CH3CH2OH adsorbed on the Mo(110) surface with 2.3 preadsorbed acetylacetonate ligands per nm², 1.75 nm² cell, acac: acetylacetonate by RPBE//rev-vdW-DF2 (remark: the same calculation in rev-vdW-DF2 missed its lab check on clean surfaces; the layer has a lower arrangement that the search missed; the clean surface's cell may differ in width) → change in adsorption energy from the clean surface (positive if weaker) 0.32 eV